Simulation summary

rev-vdW-DF2 run on RhH(PF3)4* on PF3-precovered Rh(111), 1.9 PF3 nm⁻², 1.57 nm² surface supercell finished: rhodium–hydrogen bond length in the adsorbate = 1.83 Å